DFT results

DFT (r2SCAN) run on half-Heusler TaCoSn [#216] finished: net magnetization = 0.00 Bohr magnetons per atom
DFT (r2SCAN) run on Ho₂MgGe₂ [#127] (remark: 4f moments left out) finished: net magnetization = 0.00 Bohr magnetons per atom
DFT (r2SCAN) run on Fe₄Ni₃ [#2] finished: net magnetization = 1.91 Bohr magnetons per atom
DFT (r2SCAN) run on ScHfSb [#139] finished: net magnetization = 0.00 Bohr magnetons per atom
r2SCAN+U run on TiVO₄ [#20] finished: net magnetization = 0.17 Bohr magnetons per atom
hybrid DFT (HSE06) run on Hf3Ni3Sb4 [I-43d] finished: net magnetization = 0.00 Bohr magnetons per atom
r2SCAN+rVV10 run on AlZr₆N₄ [#63] finished: net magnetization = 0.00 Bohr magnetons per atom
DFT (r2SCAN) run on LaPtSi2 [Cmcm] finished: net magnetization = 0.00 Bohr magnetons per atom
DFT (r2SCAN) run on La3AgGeS7 [P63] finished: net magnetization = 0.00 Bohr magnetons per atom
DFT (r2SCAN) run on Sr2Ca(BO3)2 [C2/m] finished: net magnetization = 0.00 Bohr magnetons per atom
hybrid DFT (HSE06) run on Ba2SmSbO6 [Fm-3m] (remark: 4f moments left out) finished: net magnetization = 0.00 Bohr magnetons per atom
DFT (r2SCAN) run on L12 PdCu₃ [#221] finished: net magnetization = 0.00 Bohr magnetons per atom
DFT (r2SCAN) run on KLuZnTe₃ [#63] finished: net magnetization = 0.00 Bohr magnetons per atom
optB86b-vdW run on MoTeS [#164] finished: net magnetization = 0.00 Bohr magnetons per atom
DFT (r2SCAN) run on Tb2MnSe4 [Fd-3m] (remark: 4f moments left out) finished: net magnetization = 0.00 Bohr magnetons per atom
DFT (r2SCAN) run on Rh₂Se₃ [#60] finished: net magnetization = 0.00 Bohr magnetons per atom
HSEsol run on Ge₂Te₃ [#15] finished: net magnetization = 0.00 Bohr magnetons per atom
DFT (r2SCAN) run on HoY₃N₄ [#221] (remark: 4f moments left out) finished: net magnetization = 0.00 Bohr magnetons per atom
r2SCAN+U run on ZnSO₄ [#63] finished: net magnetization = 0.00 Bohr magnetons per atom
rev-vdW-DF2 run on tetradymite Bi₂Te₂S finished: net magnetization = 0.00 Bohr magnetons per atom
r2SCAN+rVV10 run on KSrN₄ [#141] finished: net magnetization = 0.00 Bohr magnetons per atom
DFT (r2SCAN) run on LiRhBi₂ [#164] finished: net magnetization = 0.00 Bohr magnetons per atom
r2SCAN+rVV10 run on LiCu₂Au₈ [#12] finished: net magnetization = 0.00 Bohr magnetons per atom
r2SCAN+rVV10 run on hexagonal BaAl₂O₄ [#173] finished: net magnetization = 0.00 Bohr magnetons per atom